Crystal; Symmetry; Case; Method; Result
SnPtS2Te2; Cm; -; PBEsol; "length of lattice vector a 13.12 Å; b 7.571 Å; lattice parameter c 7.759 Å"
ordered Hf₀.₈Ti₀.₂C; C2/m, #12; Sc on the Hf site (site 2 of 2), site fraction 1/12; r2SCAN; "length of lattice vector a 5.619 Å; b 3.244 Å; lattice parameter c 13.34 Å; ⟨dNN⟩ (dopant site, 6-fold coordination) 2.329 Å; ΔV/V (per-atom volumes) -0.003 %"